First-principles data

At the HSE06 ΔSCF on r2SCAN geometries level, a metal with a share of the trapped electrons at interstitial H (charge -1; with two electrons trapped on metals) in InGaZnO₄ (amorphous, low density, 5.53 g/cm³) (remark: not checked against measurements; a learned potential made the glass; without the cell's charged background, about 0.2 eV higher per unit of positive charge; most sites may ionize in a larger cell; some sites include a lasting rearrangement of the glass; most sites are probably less stable than at charge +1) shows a core-level Zn 2p binding-energy shift (relative to its element's mean in the defect-free film, mean over 8 sites where that is Zn) of -0.33 eV, a core-level Zn 2p binding-energy shift (relative to its element's mean in the defect-free film, lowest of 8 sites where that is Zn) of -0.72 eV and a core-level Zn 2p binding-energy shift (relative to its element's mean in the defect-free film, highest of 8 sites where that is Zn) of -0.10 eV.